With LAK, we obtain for selenium (Pm-3m) (at 1 GPa) (remark: doubtful: it includes the strain energy of another functional's geometry) a ΔH relative to C2/m of 60.89 meV per atom.